Computed values

formula, system, functional, remark, thermodynamic transition level ε(+1/0) relative to the valence band maximum under -2% biaxial strain in the (001) plane [eV]
wurtzite gallium(III) nitride, "gallium-site gold (AuGa), energetically preferred configuration in each charge state", HSE, it may have changed its form; not checked against measurements, 0.636